First-principles data

We ran LDA on wurtzite-type Al0.75Sc0.25N with yttrium substituted on 4.17% of the cation sites (zero stress, one Al34Sc12Y2N48 special quasirandom structure (SQS), single-domain) (remark: the same calculation in r2SCAN+rVV10 missed its lab check) and found that its piezoelectric strain constant d33 is 20.7 pm/V, its piezoelectric strain constant d31 is -7.7 pm/V, its piezoelectric strain constant d15 is -3.3 pm/V and its d33,f (clamped film, along c) is 11.24 pm/V.
When Mg-doped polar orthorhombic ZrO2 (Pca2₁) with Mg on 6.25% of cation sites and charge-compensating vacancies on 3.12% of O sites (at zero stress, single quasirandom Zr30Mg2O62 supercell without domain walls, tensor axes: 1 long axis, 3 along P (P = 0 in fluorite)) is calculated with r2SCAN+rVV10 (remark: not checked against measurements), the piezoelectric strain constant d33 is -0.7 pm/V, the piezoelectric strain constant d31 is 4.3 pm/V, the piezoelectric strain constant d32 is -5.0 pm/V, the piezoelectric strain constant d15 is 1.4 pm/V, the piezoelectric strain constant d24 is 15.4 pm/V and the d33,f (clamped film, along c) is -1.40 pm/V.
When orthorhombic Pca2_1 ZrO2 doped with Si on 6.25% of the cation sites, with uncompensated vacancies on 3.12% of the O sites (at zero stress, single quasirandom Zr30Si2O62 supercell without domain walls, tensor axes: 1 long axis, 3 along P (P = 0 in fluorite)) is calculated with r²SCAN (remark: not checked against measurements), the piezoelectric strain constant d33 is -2.0 pm/V, the piezoelectric strain constant d31 is -3.7 pm/V, the piezoelectric strain constant d32 is -1.5 pm/V, the piezoelectric strain constant d15 is -3.4 pm/V, the piezoelectric strain constant d24 is 9.4 pm/V and the d33,f (clamped film, along c) is -3.51 pm/V.
When hexagonal wurtzite AlN with a cation-site Zn fraction of 2.08% and an anion-site O fraction of 2.08% (zero stress, one Al47ZnN47O special quasirandom structure (SQS), single-domain) is calculated with r²SCAN (remark: the same calculation in r2SCAN+rVV10 missed its lab check), the piezoelectric strain constant d33 is 4.9 pm/V, the piezoelectric strain constant d31 is -2.0 pm/V, the piezoelectric strain constant d15 is -2.5 pm/V and the d33,f (clamped film, along c) is 3.82 pm/V.
When polar orthorhombic (Pca21) Hf0.5Zr0.5O2 with Ga on 12.5% of the cation sites and Nb on 12.5% of the cation sites (stress-free, one quasi-random Hf12Zr12Ga4Nb4O64 cell, single domain, axis 1 the long one and 3 along the polarization as counted from fluorite) is calculated with LDA (remark: not checked against measurements; uncertain, as one strain is very soft; functionals disagree widely), the piezoelectric strain constant d33 is -2.5 pm/V.
We ran GGA-PBEsol on Y-doped polar orthorhombic ZrO2 (Pca2₁) with Y on 12.5% of cation sites and charge-compensating vacancies on 3.12% of O sites (at zero stress, single quasirandom Zr28Y4O62 supercell without domain walls, tensor axes: 1 long axis, 3 along P (P = 0 in fluorite)) (remark: not checked against measurements; a more distorted form of the stress-free polar phase is lower) and found that its piezoelectric strain constant d33 is -2.0 pm/V, its piezoelectric strain constant d31 is 1.3 pm/V, its piezoelectric strain constant d32 is -3.1 pm/V, its piezoelectric strain constant d15 is 0.3 pm/V, its piezoelectric strain constant d24 is 12.1 pm/V and its d33,f (clamped film, along c) is -2.66 pm/V.
When orthorhombic Pca2_1 Hf0.5Zr0.5O2 doped with Si on 6.25% of the cation sites, with uncompensated vacancies on 3.12% of the O sites (at zero stress, single quasirandom Hf15Zr15Si2O62 supercell without domain walls, tensor axes: 1 long axis, 3 along P (P = 0 in fluorite)) is calculated with GGA-PBEsol (remark: not checked against measurements; the polar phase is strongly distorted; uncertain, as one strain is very soft; functionals disagree widely), the piezoelectric strain constant d33 is -3.7 pm/V.
We ran GGA-PBEsol on polar orthorhombic (Pca21) Hf0.5Zr0.5O2 with Al on 6.25% of the cation sites, Sc on 6.25% of the cation sites and compensating vacancies on 3.12% of the O sites (stress-free, one quasi-random Hf14Zr14Al2Sc2O62 cell, single domain, axis 1 the long one and 3 along the polarization as counted from fluorite) (remark: not checked against measurements; a more distorted form of the stress-free polar phase is lower; uncertain, as one strain is very soft) and found that its piezoelectric strain constant d33 is -4.8 pm/V, its piezoelectric strain constant d31 is -4.0 pm/V, its piezoelectric strain constant d32 is -4.1 pm/V, its piezoelectric strain constant d15 is -8.0 pm/V and its piezoelectric strain constant d24 is 18.5 pm/V.
When polar orthorhombic (space group No. 29) Hf0.5Zr0.5O2 co-substituted with Gd (6.25% of cation sites) and Ce (3.12% of cation sites) plus compensating O-site vacancies (1.56% of O sites) (at zero stress, single quasirandom Zr15Hf14Gd2CeO63 supercell without domain walls, tensor axes: 1 long axis, 3 along P (P = 0 in fluorite)) is calculated with GGA-PBEsol (remark: not checked against measurements), the piezoelectric strain constant d33 is -2.3 pm/V, the piezoelectric strain constant d31 is -1.2 pm/V, the piezoelectric strain constant d32 is -2.9 pm/V, the piezoelectric strain constant d15 is -1.7 pm/V, the piezoelectric strain constant d24 is 9.2 pm/V and the d33,f (clamped film, along c) is -3.68 pm/V.
When Y,Mo-codoped polar orthorhombic ZrO2 (Pca2₁) with 12.5% Y and 6.25% Mo on the cation sites (at zero stress, single quasirandom Zr26Y4Mo2O64 supercell without domain walls, tensor axes: 1 long axis, 3 along P (P = 0 in fluorite)) is calculated with HSE (remark: not checked against measurements; uncertain, as one strain is very soft), the piezoelectric strain constant d33 is -4.1 pm/V, the piezoelectric strain constant d31 is -15.6 pm/V, the piezoelectric strain constant d32 is -3.3 pm/V, the piezoelectric strain constant d15 is -11.2 pm/V and the piezoelectric strain constant d24 is 6.9 pm/V.
When lithium- and hafnium-codoped wurtzite AlN, with 4.17% and 8.33% of cation sites occupied, respectively (zero stress, one Al42Hf4Li2N48 special quasirandom structure (SQS), single-domain) is calculated with r²SCAN (remark: the same calculation in r2SCAN+rVV10 missed its lab check), the piezoelectric strain constant d33 is 7.9 pm/V, the piezoelectric strain constant d31 is -3.1 pm/V, the piezoelectric strain constant d15 is -2.6 pm/V and the d33,f (clamped film, along c) is 5.64 pm/V.
We ran HSE on K-doped polar orthorhombic ZrO2 (Pca2₁) with K on 6.25% of cation sites and charge-compensating vacancies on 4.69% of O sites (at zero stress, single quasirandom Zr30K2O61 supercell without domain walls, tensor axes: 1 long axis, 3 along P (P = 0 in fluorite)) (remark: not checked against measurements; a more distorted form of the stress-free polar phase is lower) and found that its piezoelectric strain constant d33 is -0.7 pm/V, its piezoelectric strain constant d31 is -3.0 pm/V, its piezoelectric strain constant d32 is -4.4 pm/V, its piezoelectric strain constant d15 is -4.2 pm/V, its piezoelectric strain constant d24 is 5.5 pm/V and its d33,f (clamped film, along c) is -3.04 pm/V.
We ran GGA-PBEsol on polar orthorhombic (Pca21) HfO2 with La on 6.25% of the cation sites and Nb on 6.25% of the cation sites (stress-free, one quasi-random Hf28La2Nb2O64 cell, single domain, axis 1 the long one and 3 along the polarization as counted from fluorite) (remark: not checked against measurements) and found that its piezoelectric strain constant d33 is -2.6 pm/V, its piezoelectric strain constant d31 is -3.8 pm/V, its piezoelectric strain constant d32 is -1.5 pm/V, its piezoelectric strain constant d15 is -3.1 pm/V, its piezoelectric strain constant d24 is 8.7 pm/V and its d33,f (clamped film, along c) is -4.27 pm/V.
We ran HSE on wurtzite GaN with Sr on 4.17% of the cation sites and Hf on 4.17% of the cation sites (stress-free, one quasi-random Ga44Sr2Hf2N48 cell, single domain) (remark: the same calculation in r2SCAN+rVV10 missed its lab check) and found that its piezoelectric strain constant d33 is 3.9 pm/V, its piezoelectric strain constant d31 is -1.8 pm/V, its piezoelectric strain constant d15 is -3.4 pm/V and its d33,f (clamped film, along c) is 2.80 pm/V.
When lithium- and zirconium-codoped wurtzite GaN, with 4.17% and 8.33% of cation sites occupied, respectively (zero stress, one Ga42Zr4Li2N48 special quasirandom structure (SQS), single-domain) is calculated with r²SCAN (remark: the same calculation in r2SCAN+rVV10 missed its lab check), the piezoelectric strain constant d33 is 4.3 pm/V, the piezoelectric strain constant d31 is -2.0 pm/V, the piezoelectric strain constant d15 is -3.2 pm/V and the d33,f (clamped film, along c) is 3.09 pm/V.
When wurtzite AlN with Mg on 4.17% of the cation sites and O on 4.17% of the anion sites (stress-free, one quasi-random Al46Mg2N46O2 cell, single domain) is calculated with HSE (remark: the same calculation in r2SCAN+rVV10 missed its lab check), the piezoelectric strain constant d33 is 5.8 pm/V, the piezoelectric strain constant d31 is -2.3 pm/V, the piezoelectric strain constant d15 is -2.7 pm/V and the d33,f (clamped film, along c) is 4.35 pm/V.
When wurtzite GaN with Zn on 8.33% of the cation sites and Nb on 4.17% of the cation sites (stress-free, one quasi-random Ga42Zn4Nb2N48 cell, single domain) is calculated with r²SCAN (remark: the same calculation in r2SCAN+rVV10 missed its lab check), the piezoelectric strain constant d33 is 3.0 pm/V, the piezoelectric strain constant d31 is -1.5 pm/V, the piezoelectric strain constant d15 is -2.9 pm/V and the d33,f (clamped film, along c) is 2.19 pm/V.
We ran LDA on polar orthorhombic (Pca21) HfO2 with Y on 6.25% of the cation sites, compensating vacancies on 1.56% of the O sites and uncompensated vacancies on 1.56% of the O sites (stress-free, one quasi-random Hf30Y2O62 cell, single domain, axis 1 the long one and 3 along the polarization as counted from fluorite) (remark: not checked against measurements) and found that its piezoelectric strain constant d33 is -3.1 pm/V, its piezoelectric strain constant d31 is -0.5 pm/V, its piezoelectric strain constant d32 is -1.9 pm/V, its piezoelectric strain constant d15 is -1.0 pm/V, its piezoelectric strain constant d24 is 8.4 pm/V and its d33,f (clamped film, along c) is -3.99 pm/V.
When polar orthorhombic (space group No. 29) Hf0.5Zr0.5O2 co-substituted with Y (3.12% of cation sites) and Gd (3.12% of cation sites) plus compensating O-site vacancies (1.56% of O sites) (at zero stress, single quasirandom Hf15Zr15YGdO63 supercell without domain walls, tensor axes: 1 long axis, 3 along P (P = 0 in fluorite)) is calculated with r2SCAN+rVV10 (remark: not checked against measurements), the piezoelectric strain constant d33 is -2.6 pm/V, the piezoelectric strain constant d31 is -1.7 pm/V, the piezoelectric strain constant d32 is -2.8 pm/V, the piezoelectric strain constant d15 is -2.3 pm/V, the piezoelectric strain constant d24 is 7.3 pm/V and the d33,f (clamped film, along c) is -4.05 pm/V.
When Ga,Ta-codoped polar orthorhombic ZrO2 (Pca2₁) with 3.12% Ga and 3.12% Ta on the cation sites (at zero stress, single quasirandom Zr30GaTaO64 supercell without domain walls, tensor axes: 1 long axis, 3 along P (P = 0 in fluorite)) is calculated with HSE (remark: not checked against measurements), the piezoelectric strain constant d33 is -1.7 pm/V, the piezoelectric strain constant d31 is -6.4 pm/V, the piezoelectric strain constant d32 is -2.5 pm/V, the piezoelectric strain constant d15 is -5.5 pm/V, the piezoelectric strain constant d24 is 8.1 pm/V and the d33,f (clamped film, along c) is -3.94 pm/V.
When wurtzite AlN with Er on 4.17% of the cation sites (stress-free, one quasi-random Al46Er2N48 cell, single domain) is calculated with r²SCAN (remark: the same calculation in r2SCAN+rVV10 missed its lab check), the piezoelectric strain constant d33 is 5.7 pm/V, the piezoelectric strain constant d31 is -2.4 pm/V, the piezoelectric strain constant d15 is -2.8 pm/V and the d33,f (clamped film, along c) is 4.28 pm/V.
We ran GGA-PBEsol on polar orthorhombic (Pca21) Hf0.5Zr0.5O2 with V on 12.5% of the cation sites and N on 6.25% of the anion sites (stress-free, one quasi-random Hf14Zr14V4O60N4 cell, single domain, axis 1 the long one and 3 along the polarization as counted from fluorite) (remark: not checked against measurements; uncertain, as one strain is very soft) and found that its piezoelectric strain constant d33 is -2.6 pm/V, its piezoelectric strain constant d31 is -11.7 pm/V, its piezoelectric strain constant d32 is -2.3 pm/V, its piezoelectric strain constant d15 is -14.4 pm/V and its piezoelectric strain constant d24 is 7.8 pm/V.
We ran r2SCAN+rVV10 on polar orthorhombic (space group No. 29) Hf0.5Zr0.5O2 co-substituted with Al (12.5% of cation sites) and Si (6.25% of cation sites) plus compensating O-site vacancies (3.12% of O sites) (at zero stress, single quasirandom Hf13Zr13Al4Si2O62 supercell without domain walls, tensor axes: 1 long axis, 3 along P (P = 0 in fluorite)) (remark: not checked against measurements; the polar phase is strongly distorted; uncertain, as one strain is very soft; functionals disagree widely) and found that its piezoelectric strain constant d33 is -4.4 pm/V.
When polar orthorhombic (Pca21) ZrO2 with La on 6.25% of the cation sites and Ta on 6.25% of the cation sites (stress-free, one quasi-random Zr28La2Ta2O64 cell, single domain, axis 1 the long one and 3 along the polarization as counted from fluorite) is calculated with GGA-PBEsol (remark: not checked against measurements), the piezoelectric strain constant d33 is -3.3 pm/V, the piezoelectric strain constant d31 is -3.2 pm/V, the piezoelectric strain constant d32 is -2.3 pm/V, the piezoelectric strain constant d15 is -3.4 pm/V, the piezoelectric strain constant d24 is 10.7 pm/V and the d33,f (clamped film, along c) is -5.19 pm/V.
When sodium- and indium-codoped wurtzite ZnO, with 4.17% and 4.17% of cation sites occupied, respectively (zero stress, one Zn44Na2In2O48 special quasirandom structure (SQS), single-domain) is calculated with GGA-PBEsol (remark: the same calculation in r2SCAN+rVV10 missed its lab check), the piezoelectric strain constant d33 is 14.1 pm/V, the piezoelectric strain constant d31 is -6.8 pm/V, the piezoelectric strain constant d15 is -14.2 pm/V and the d33,f (clamped film, along c) is 6.80 pm/V.
We ran LDA on zinc- and silicon-codoped wurtzite AlN, with 12.5% and 12.5% of cation sites occupied, respectively (zero stress, one Al36Zn6Si6N48 special quasirandom structure (SQS), single-domain) (remark: the same calculation in r2SCAN+rVV10 missed its lab check) and found that its piezoelectric strain constant d33 is 5.1 pm/V, its piezoelectric strain constant d31 is -2.3 pm/V, its piezoelectric strain constant d15 is -3.5 pm/V and its d33,f (clamped film, along c) is 3.76 pm/V.
We ran HSE on hexagonal wurtzite Al0.67Sc0.33N with a cation-site Ca fraction of 2.08% and an anion-site O fraction of 2.08% (zero stress, one Al31Sc16CaN47O special quasirandom structure (SQS), single-domain) (remark: the same calculation in r2SCAN+rVV10 missed its lab check) and found that its piezoelectric strain constant d33 is 27.0 pm/V, its piezoelectric strain constant d31 is -9.6 pm/V, its piezoelectric strain constant d15 is -2.4 pm/V and its d33,f (clamped film, along c) is 13.88 pm/V.
When Pca2₁ ZrO2 with an uncompensated oxygen-vacancy concentration of 3.12% of the O sublattice (fully relaxed (zero stress), Zr32O62 supercell, single ferroelectric domain, Voigt axes 1 ∥ long lattice vector and 3 ∥ P counted from fluorite) is calculated with HSE (remark: not checked against measurements), the piezoelectric strain constant d33 is -3.0 pm/V, the piezoelectric strain constant d31 is -3.3 pm/V, the piezoelectric strain constant d32 is -2.4 pm/V, the piezoelectric strain constant d15 is -3.4 pm/V, the piezoelectric strain constant d24 is 7.2 pm/V and the d33,f (clamped film, along c) is -4.70 pm/V.
We ran GGA-PBEsol on polar orthorhombic (Pca21) ZrO2 with Y on 12.5% of the cation sites and Ta on 12.5% of the cation sites (stress-free, one quasi-random Zr24Y4Ta4O64 cell, single domain, axis 1 the long one and 3 along the polarization as counted from fluorite) (remark: not checked against measurements) and found that its piezoelectric strain constant d33 is -3.0 pm/V, its piezoelectric strain constant d31 is -3.5 pm/V, its piezoelectric strain constant d32 is -2.5 pm/V, its piezoelectric strain constant d15 is -3.6 pm/V, its piezoelectric strain constant d24 is 10.2 pm/V and its d33,f (clamped film, along c) is -4.91 pm/V.
When wurtzite AlN:Si with 6.25% cation-site substitution and 2.08% of cation sites vacant for charge compensation (zero stress, one Al44Si3N48 special quasirandom structure (SQS), single-domain) is calculated with HSE (remark: the same calculation in r2SCAN+rVV10 missed its lab check), the piezoelectric strain constant d33 is 5.4 pm/V, the piezoelectric strain constant d31 is -2.2 pm/V, the piezoelectric strain constant d15 is -2.8 pm/V and the d33,f (clamped film, along c) is 4.14 pm/V.
When wurtzite-type AlN with scandium substituted on 20.8% of the cation sites (zero stress, one Al38Sc10N48 special quasirandom structure (SQS), single-domain) is calculated with GGA-PBEsol, the piezoelectric strain constant d33 is 14.2 pm/V, the piezoelectric strain constant d31 is -5.4 pm/V, the piezoelectric strain constant d15 is -3.1 pm/V and the d33,f (clamped film, along c) is 8.73 pm/V.
We ran GGA-PBEsol on wurtzite-type GaN with ytterbium substituted on 33.3% of the cation sites (zero stress, one Ga32Yb16N48 special quasirandom structure (SQS), single-domain) (remark: the same calculation in r2SCAN+rVV10 missed its lab check) and found that its piezoelectric strain constant d33 is 16.3 pm/V, its piezoelectric strain constant d31 is -6.7 pm/V, its piezoelectric strain constant d15 is -4.6 pm/V and its d33,f (clamped film, along c) is 8.77 pm/V.